BaAg2SnTe2SSe (P1) by r2SCAN (remark: doubtful: the cell and its end members may not have kept one structure) => energy of mixing from BaAg2SnS3Se and BaAg2SnTe3Se in the P1 structure 12.49 meV/atom